Simulation summary

harmonic transition-state theory on r²SCAN+rVV10//rev-vdW-DF2 predicts that the elementary step CO* -> C* + O* on the Ir(100) surface (remark: the same calculation in rev-vdW-DF2 missed its lab check on barriers) has a log10 of the forward rate constant in s⁻¹ (200 °C) of -11.0, a log10 of the forward rate constant in s⁻¹ (300 °C) of -7.1, a log10 of the forward rate constant in s⁻¹ (400 °C) of -4.3, a log10 of the backward rate constant in s⁻¹ (300 °C, per site at unit coverages) of -0.8 and a log10 of the reaction probability per collision from the gas (300 °C) of -1.5. harmonic transition-state theory on RPBE//rev-vdW-DF2 predicts that the reaction Rh(C2H4)2(acac)* + O* → Rh(C2H4)2* + CH3C(O)2CHC(CH3)O* on Rh(100) (acac: acetylacetonate) (remark: only an estimate, as no saddle converged) has a log10 of the forward rate constant in s⁻¹ (200 °C, per site at unit coverages) of -2.5, a log10 of the forward rate constant in s⁻¹ (300 °C, per site at unit coverages) of 0.2, a log10 of the forward rate constant in s⁻¹ (400 °C, per site at unit coverages) of 2.1 and a log10 of the backward rate constant in s⁻¹ (300 °C, per site at unit coverages) of -2.7.